Relaxed structures from a DFT study of Rh on W's site at the 1/2⟨111⟩ edge dislocation in W (Im-3m)

They can include metastable forms and reference structures, such as a clean host or a free molecule. Learned potentials proposed many of the starting structures, and made any amorphous part.

The defect in the dipole's cell (RhW608), relaxed in PBEsol with the first 428 atoms held:
609
Lattice="39.8148 0 0 0.4843 31.2347 -2.5757 0 0 7.7272" pbc="T T T"
W 0.711 15.689 -1.291
W 3.355 15.82 -1.294
W 6.01 15.929 -1.294
W 14.012 15.882 -1.284
W 8.679 15.984 -1.291
W 11.351 15.967 -1.287
W 27.293 19.743 -1.307
W 29.903 19.706 -1.28
W 32.508 19.807 -1.268
W 24.691 19.888 -1.308
W 22.074 20.048 -1.298
W 35.114 19.969 -1.275
W 37.748 20.111 -1.284
W 0.592 20.234 -1.29
W 19.429 20.182 -1.291
W 3.272 20.339 -1.292
W 16.762 20.297 -1.286
W 5.967 20.417 -1.292
W 11.377 20.444 -1.288
W 14.076 20.389 -1.286
W 8.672 20.455 -1.29
W 28.317 24.322 -1.302
W 25.301 24.433 -1.316
W 34.634 24.493 -1.264
W 22.467 24.559 -1.307
W 37.432 24.606 -1.277
W 0.388 24.712 -1.285
W 19.688 24.675 -1.297
W 3.152 24.807 -1.289
W 16.925 24.777 -1.291
W 5.909 24.88 -1.291
W 8.663 24.918 -1.29
W 11.415 24.911 -1.289
W 14.168 24.861 -1.289
W 28.538 28.661 -1.29
W 31.413 28.692 -1.287
W 25.661 28.755 -1.287
W 34.294 28.822 -1.287
W 22.781 28.905 -1.29
W 19.92 29.047 -1.291
W 37.164 28.962 -1.287
W 40.011 29.091 -1.287
W 3.028 29.21 -1.289
W 17.08 29.177 -1.29
W 5.849 29.31 -1.29
W 14.257 29.289 -1.29
W 8.653 29.368 -1.291
W 11.45 29.361 -1.29
W 31.744 24.36 -1.244
W 5.374 9.097 -0.057
W 7.901 9.272 -0.063
W 26.541 22.045 -0.076
W 0.574 0.068 -0.001
W 17.627 0.074 -0.002
W 3.426 0.197 -0.001
W 14.772 0.211 -0.003
W 6.273 0.311 -0.003
W 11.928 0.324 0
W 9.102 0.365 -0.002
W 34.573 4.195 0
W 37.372 4.295 -0.003
W 0.37 4.408 -0.006
W 3.21 4.536 -0.01
W 6.105 4.687 -0.01
W 12.079 4.715 -0.001
W 9.093 4.819 0
W 37.193 8.722 -0.002
W 39.901 8.827 -0.008
W 2.76 8.949 -0.023
W 10.375 9.293 0.041
W 37.052 13.234 0.002
W 39.701 13.363 0
W 2.523 13.502 -0.004
W 5.157 13.643 -0.005
W 7.801 13.742 -0.004
W 13.098 13.666 0.002
W 10.452 13.753 0
W 31.679 17.526 0.002
W 34.318 17.644 0.003
W 36.952 17.787 0.001
W 18.472 17.949 0.001
W 39.592 17.923 -0.003
W 2.43 18.047 -0.005
W 5.097 18.148 -0.005
W 15.82 18.071 0.002
W 7.779 18.21 -0.003
W 10.468 18.217 0
W 13.151 18.166 0.002
W 29.042 21.943 -0.008
W 23.981 22.227 -0.038
W 34.084 22.199 0.041
W 36.724 22.337 0.015
W 21.334 22.366 -0.014
W 18.644 22.481 -0.005
W 39.41 22.452 0.003
W 2.308 22.552 -0.002
W 5.031 22.632 -0.004
W 15.933 22.578 -0.001
W 7.758 22.681 -0.003
W 10.486 22.687 -0.001
W 13.212 22.651 0
W 27.516 26.477 0.012
W 30.499 26.459 -0.01
W 24.566 26.638 -0.007
W 33.462 26.607 0.008
W 21.699 26.785 -0.009
W 36.336 26.751 0.008
W 18.875 26.91 -0.005
W 39.164 26.873 0.003
W 2.158 26.983 0
W 16.072 27.02 -0.002
W 4.952 27.076 -0.002
W 7.733 27.134 -0.003
W 10.508 27.145 -0.002
W 13.285 27.104 -0.001
W 33.269 30.965 0
W 36.119 31.087 -0.002
W 38.972 31.217 -0.001
W 12.895 9.13 0.063
W 31.534 22.019 0.076
W 7.845 6.914 1.249
W 33.685 1.962 1.288
W 36.509 2.071 1.286
W 39.346 2.193 1.285
W 2.385 2.325 1.284
W 13.895 2.44 1.286
W 5.261 2.468 1.286
W 8.141 2.579 1.282
W 11.014 2.568 1.288
W 36.365 6.465 1.286
W 39.13 6.564 1.281
W 2.091 6.674 1.271
W 4.908 6.789 1.259
W 11.331 6.902 1.325
W 36.219 10.936 1.29
W 38.894 11.047 1.287
W 1.731 11.175 1.279
W 4.355 11.326 1.27
W 6.958 11.479 1.267
W 9.565 11.543 1.288
W 12.173 11.461 1.306
W 33.473 15.345 1.292
W 36.124 15.464 1.291
W 38.766 15.598 1.287
W 1.592 15.734 1.284
W 14.896 15.844 1.292
W 4.239 15.86 1.281
W 12.24 15.945 1.29
W 6.899 15.955 1.283
W 9.57 15.986 1.287
W 28.16 19.714 1.275
W 30.771 19.728 1.302
W 25.556 19.831 1.266
W 33.374 19.86 1.307
W 22.949 19.998 1.275
W 35.988 20.02 1.298
W 20.313 20.139 1.283
W 38.631 20.154 1.289
W 1.483 20.271 1.284
W 17.653 20.261 1.288
W 4.169 20.369 1.283
W 6.868 20.435 1.285
W 12.278 20.431 1.289
W 14.973 20.361 1.29
W 9.574 20.457 1.287
W 29.625 24.324 1.299
W 26.275 24.381 1.25
W 32.724 24.407 1.321
W 23.402 24.52 1.266
W 35.573 24.531 1.308
W 20.612 24.637 1.277
W 38.357 24.643 1.295
W 1.309 24.746 1.289
W 17.845 24.745 1.283
W 4.072 24.835 1.286
W 15.086 24.836 1.286
W 6.828 24.898 1.285
W 9.58 24.921 1.286
W 12.332 24.899 1.287
W 26.622 28.713 1.289
W 29.496 28.659 1.29
W 32.372 28.73 1.287
W 23.739 28.855 1.287
W 35.253 28.87 1.289
W 20.871 29.001 1.285
W 38.115 29.006 1.289
W 1.141 29.131 1.288
W 18.025 29.135 1.285
W 3.97 29.246 1.286
W 6.786 29.336 1.285
W 12.383 29.343 1.285
W 15.196 29.255 1.286
W 9.586 29.374 1.285
W 3.644 8.994 2.544
W 6.228 9.16 2.504
W 8.746 9.3 2.54
W 27.375 21.99 2.507
W 24.843 22.174 2.525
W 1.525 0.112 2.575
W 4.377 0.238 2.574
W 15.724 0.166 2.573
W 7.218 0.338 2.571
W 12.874 0.291 2.574
W 10.042 0.362 2.574
W 35.505 4.226 2.575
W 38.308 4.331 2.572
W 1.313 4.449 2.568
W 4.167 4.583 2.566
W 7.089 4.737 2.574
W 13.058 4.661 2.581
W 10.076 4.81 2.566
W 38.098 8.755 2.572
W 0.982 8.865 2.564
W 11.222 9.255 2.642
W 35.28 13.158 2.579
W 37.936 13.276 2.577
W 0.766 13.408 2.574
W 3.401 13.55 2.571
W 13.976 13.623 2.578
W 6.037 13.683 2.571
W 11.336 13.732 2.577
W 8.685 13.758 2.573
W 32.56 17.559 2.578
W 35.196 17.692 2.578
W 37.831 17.834 2.575
W 0.66 17.966 2.572
W 16.705 18.033 2.577
W 3.317 18.084 2.57
W 14.043 18.138 2.578
W 5.99 18.174 2.571
W 8.675 18.219 2.573
W 11.364 18.205 2.576
W 29.852 21.943 2.608
W 32.369 22.081 2.645
W 34.953 22.248 2.605
W 22.222 22.323 2.556
W 19.544 22.444 2.569
W 37.614 22.377 2.585
W 0.498 22.487 2.577
W 16.838 22.548 2.574
W 3.215 22.581 2.572
W 14.12 22.63 2.576
W 5.939 22.653 2.572
W 8.667 22.688 2.573
W 11.395 22.68 2.575
W 28.518 26.434 2.583
W 31.505 26.505 2.575
W 25.536 26.583 2.568
W 22.649 26.739 2.566
W 34.427 26.659 2.583
W 37.282 26.793 2.581
W 19.814 26.871 2.57
W 40.102 26.911 2.577
W 3.09 27.016 2.574
W 17.005 26.986 2.572
W 5.88 27.1 2.573
W 8.658 27.144 2.573
W 11.433 27.137 2.574
W 14.212 27.08 2.574
W 31.377 30.904 2.578
W 34.218 31.004 2.575
W 37.07 31.13 2.574
W 3.022 6.712 3.841
W 5.87 6.835 3.829
W 5.223 11.382 3.842
W 7.826 11.514 3.846
W 26.424 19.783 3.842
W 23.821 19.945 3.847
W 27.263 24.342 3.824
W 24.346 24.479 3.839
W 21.538 24.598 3.849
W 34.625 1.996 3.863
W 37.454 2.111 3.861
W 0.48 2.236 3.86
W 3.342 2.372 3.86
W 14.856 2.39 3.862
W 6.223 2.512 3.862
W 11.973 2.532 3.86
W 9.099 2.584 3.859
W 37.286 6.497 3.86
W 0.238 6.599 3.854
W 8.96 6.919 3.85
W 12.319 6.864 3.899
W 37.113 10.971 3.865
W 39.78 11.088 3.86
W 2.609 11.222 3.852
W 13.041 11.413 3.883
W 10.437 11.53 3.874
W 34.358 15.382 3.868
W 37.005 15.508 3.865
W 39.646 15.643 3.862
W 2.473 15.778 3.858
W 15.778 15.802 3.867
W 5.124 15.897 3.857
W 13.127 15.916 3.867
W 7.788 15.974 3.86
W 10.46 15.981 3.864
W 29.031 19.7 3.86
W 31.639 19.763 3.882
W 34.242 19.916 3.879
W 21.195 20.095 3.856
W 36.866 20.067 3.87
W 18.542 20.222 3.863
W 39.518 20.195 3.863
W 2.377 20.306 3.859
W 15.868 20.331 3.865
W 5.068 20.395 3.859
W 7.77 20.447 3.861
W 13.178 20.412 3.865
W 10.476 20.453 3.863
W 30.748 24.329 3.899
W 33.686 24.453 3.89
W 36.505 24.568 3.879
W 18.767 24.71 3.857
W 39.28 24.678 3.868
W 2.231 24.778 3.863
W 16.005 24.808 3.861
W 4.99 24.859 3.861
W 7.746 24.911 3.861
W 10.498 24.919 3.862
W 13.25 24.882 3.862
W 27.58 28.676 3.862
W 30.454 28.664 3.868
W 24.7 28.804 3.863
W 33.333 28.774 3.864
W 36.209 28.917 3.865
W 21.824 28.954 3.861
W 39.063 29.049 3.864
W 18.971 29.092 3.86
W 2.086 29.171 3.863
W 16.137 29.217 3.861
W 4.91 29.28 3.861
W 13.319 29.319 3.861
W 7.72 29.356 3.861
W 10.518 29.371 3.861
W 16.676 0.12 5.149
W 5.325 0.277 5.149
W 13.822 0.253 5.149
W 8.161 0.356 5.148
W 36.438 4.259 5.149
W 39.246 4.369 5.146
W 2.259 4.491 5.142
W 5.133 4.634 5.141
W 11.078 4.768 5.137
W 39.001 8.79 5.146
W 1.873 8.905 5.135
W 4.513 9.043 5.108
W 7.064 9.223 5.073
W 1.645 13.455 5.149
W 4.278 13.598 5.146
W 6.918 13.717 5.147
W 38.711 17.879 5.149
W 1.544 18.008 5.147
W 4.206 18.118 5.146
W 6.884 18.195 5.147
W 28.222 21.951 5.107
W 25.703 22.115 5.086
W 23.107 22.277 5.124
W 20.442 22.406 5.141
W 17.742 22.515 5.148
W 4.122 22.608 5.147
W 6.848 22.669 5.148
W 29.501 26.424 5.149
W 23.604 26.691 5.143
W 20.755 26.829 5.144
W 17.939 26.949 5.147
W 6.806 27.119 5.148
W 9.583 27.148 5.149
W 15.141 27.052 5.149
W 39.438 0.025 5.15
W 2.475 0.155 5.151
W 10.984 0.347 5.151
W 14.028 4.606 5.156
W 8.095 4.783 5.159
W 36.287 8.69 5.151
W 12.057 9.2 5.225
W 9.556 9.3 5.156
W 36.167 13.195 5.154
W 38.819 13.319 5.152
W 12.218 13.703 5.154
W 9.568 13.762 5.15
W 33.439 17.599 5.154
W 36.074 17.739 5.153
W 17.589 17.992 5.153
W 14.932 18.106 5.154
W 9.572 18.221 5.15
W 12.259 18.189 5.153
W 30.696 21.97 5.212
W 33.223 22.145 5.207
W 35.836 22.293 5.172
W 38.511 22.415 5.157
W 1.403 22.52 5.151
W 15.027 22.606 5.151
W 9.577 22.69 5.15
W 12.304 22.668 5.151
W 26.515 26.529 5.15
W 32.489 26.555 5.159
W 35.384 26.706 5.16
W 38.225 26.834 5.155
W 1.223 26.947 5.152
W 4.022 27.047 5.15
W 12.358 27.123 5.15
W 32.322 30.931 5.152
W 35.168 31.045 5.15
W 38.021 31.173 5.15
W 35.567 2.032 6.438
W 38.399 2.151 6.436
W 1.431 2.28 6.436
W 4.301 2.42 6.437
W 12.933 2.49 6.436
W 7.182 2.55 6.436
W 10.057 2.582 6.439
W 35.444 6.435 6.438
W 38.208 6.53 6.435
W 1.163 6.636 6.426
W 3.961 6.749 6.413
W 6.849 6.882 6.393
W 35.324 10.903 6.442
W 38.005 11.008 6.439
W 0.849 11.131 6.433
W 3.483 11.273 6.424
W 6.089 11.435 6.417
W 8.694 11.537 6.429
W 35.241 15.422 6.443
W 37.886 15.553 6.44
W 13.293 6.811 6.466
W 10.273 6.922 6.451
W 11.304 11.501 6.455
W 19.299 15.621 -1.288
W 16.66 15.758 -1.285
W 26.24 4.115 -0.003
W 29.011 4.096 0.002
W 31.789 4.123 0.002
W 23.454 4.194 0
W 20.665 4.303 0.007
W 17.842 4.416 0.004
W 14.992 4.553 0.005
W 23.562 8.639 -0.024
W 26.272 8.575 0.042
W 29.016 8.552 0.001
W 31.747 8.574 0.004
W 34.472 8.634 0.002
W 20.864 8.727 -0.008
W 18.159 8.838 0.007
W 15.49 8.967 0.025
W 29.022 13.02 0.001
W 31.712 13.047 0.003
W 23.664 13.134 -0.004
W 26.338 13.058 -0.007
W 34.389 13.124 0.003
W 21.012 13.244 0.001
W 18.366 13.384 -0.003
W 15.732 13.527 0.002
W 26.379 17.54 -0.004
W 29.028 17.479 -0.001
W 23.743 17.666 -0.005
W 21.111 17.812 -0.002
W 27.61 30.897 -0.001
W 30.435 30.886 0.002
W 24.773 30.99 0.001
W 21.921 31.125 0
W 25.275 1.927 1.289
W 28.078 1.872 1.289
W 30.874 1.888 1.288
W 22.459 2.028 1.289
W 19.625 2.154 1.288
W 16.771 2.291 1.288
W 25.352 6.342 1.276
W 28.095 6.326 1.292
W 30.848 6.333 1.29
W 33.606 6.383 1.289
W 19.832 6.534 1.292
W 22.617 6.462 1.303
W 17.059 6.645 1.299
W 14.251 6.765 1.31
W 25.425 10.848 1.273
W 28.115 10.787 1.29
W 30.823 10.795 1.29
W 33.528 10.847 1.291
W 22.746 10.885 1.296
W 20.057 11.021 1.286
W 17.403 11.15 1.292
W 14.777 11.299 1.301
W 25.468 15.325 1.283
W 28.135 15.261 1.286
W 30.807 15.268 1.289
W 22.818 15.441 1.283
W 20.178 15.574 1.285
W 17.54 15.713 1.29
W 18.58 0.028 2.575
W 27.162 4.107 2.577
W 29.936 4.1 2.577
W 32.714 4.143 2.577
W 24.385 4.167 2.576
W 21.593 4.26 2.576
W 18.784 4.375 2.579
W 15.947 4.505 2.583
Rh 24.481 8.614 2.581
W 27.224 8.558 2.579
W 29.933 8.555 2.581
W 32.654 8.59 2.579
W 21.738 8.694 2.572
W 35.38 8.661 2.577
W 19.048 8.8 2.576
W 16.377 8.921 2.593
W 13.754 9.07 2.624
W 27.229 13.035 2.575
W 29.918 13.022 2.577
W 24.552 13.101 2.572
W 32.605 13.067 2.578
W 21.892 13.209 2.571
W 19.245 13.338 2.574
W 16.609 13.478 2.577
W 27.26 17.509 2.573
W 29.912 17.484 2.576
W 24.62 17.62 2.571
W 21.989 17.764 2.573
W 19.353 17.904 2.576
W 28.553 30.881 2.576
W 25.72 30.954 2.576
W 22.87 31.078 2.577
W 20.016 31.217 2.575
W 26.295 10.782 3.848
W 26.212 1.901 3.864
W 29.009 1.871 3.866
W 31.809 1.907 3.864
W 23.4 1.991 3.864
W 20.57 2.11 3.864
W 17.726 2.244 3.865
W 29.013 6.322 3.865
W 31.768 6.344 3.867
W 23.504 6.387 3.879
W 26.241 6.37 3.852
W 34.522 6.407 3.864
W 20.755 6.501 3.863
W 17.988 6.608 3.872
W 15.192 6.724 3.883
W 29.018 10.785 3.864
W 31.727 10.808 3.867
W 23.615 10.9 3.87
W 34.425 10.873 3.867
W 20.947 10.981 3.859
W 18.286 11.103 3.866
W 15.648 11.246 3.874
W 26.356 15.297 3.859
W 29.025 15.254 3.864
W 31.697 15.287 3.866
W 23.701 15.398 3.858
W 21.057 15.531 3.861
W 18.419 15.667 3.865
W 28.081 4.106 5.148
W 22.684 8.665 5.11
W 28.121 13.017 5.145
W 25.443 13.073 5.148
W 20.125 13.293 5.148
W 28.144 17.489 5.149
W 25.498 17.576 5.147
W 22.865 17.716 5.148
W 26.667 30.92 5.15
W 25.312 4.141 5.152
W 30.861 4.109 5.154
W 22.522 4.22 5.156
W 33.643 4.166 5.152
W 19.722 4.335 5.154
W 16.897 4.459 5.157
W 25.392 8.591 5.176
W 28.1 8.554 5.162
W 30.835 8.562 5.154
W 33.565 8.61 5.155
W 19.956 8.762 5.154
W 17.264 8.878 5.162
W 14.618 9.017 5.187
W 30.815 13.032 5.154
W 33.498 13.094 5.155
W 22.774 13.179 5.152
W 17.486 13.431 5.151
W 14.855 13.576 5.154
W 30.795 17.499 5.153
W 20.233 17.858 5.151
W 29.493 30.878 5.152
W 23.823 31.035 5.152
W 20.968 31.17 5.152
W 27.145 1.884 6.441
W 29.941 1.876 6.439
W 32.746 1.932 6.44
W 24.339 1.955 6.44
W 21.515 2.068 6.44
W 18.677 2.199 6.442
W 15.815 2.34 6.439
W 27.181 6.333 6.44
W 29.931 6.325 6.442
W 24.429 6.386 6.441
W 32.685 6.363 6.442
W 21.673 6.469 6.442
W 18.91 6.57 6.444
W 24.52 10.85 6.435
W 27.217 10.796 6.438
W 29.921 10.786 6.442
W 32.626 10.824 6.443
W 21.836 10.946 6.436
W 19.17 11.061 6.438
W 16.525 11.195 6.446
W 27.245 15.274 6.436
W 29.916 15.256 6.439
W 32.585 15.313 6.443
W 24.584 15.363 6.434
W 21.937 15.483 6.435
W 16.13 6.686 6.455
W 13.907 11.357 6.457
